{"formula": "oxygen vacancy near the a-Al2O3/a-SiO2 interface", "case": "distance to interface 2 = 2.1 Å, in a-Al2O3, Al coordination number 3", "xc": "HISS", "remark": "one site in one model; includes a wider rearrangement of the stack; not converged with the cell's size; a lower structure may be missing; the same calculation in HSE06 missed its lab check", "(+2/0) charge transition level above the VBM of amorphous Al2O3 [eV]": 3.90}
{"formula": "oxygen vacancy near the a-Al2O3/a-InGaZnO4 interface", "case": "distance to interface 2 = 1.4 Å, in a-Al2O3, Al coordination number 3", "xc": "HSE06", "remark": "one site in one model; one charge is only metastable; a nearby site is lower; a lower state of another sort isn't counted; not converged with the cell's size; a lower structure may be missing; this method missed its lab check", "(+2/0) charge transition level above the VBM of amorphous Al2O3 [eV]": 3.38, "trap depth below the conduction band of amorphous Al2O3, +2/0 transition [eV]": 2.05}